| Compound | Symmetry | Theory | net magnetic moment μ [Bohr magnetons per atom] |
|---|---|---|---|
| CdBePN₃ | Cc, monoclinic | HSEsol | 0.00 |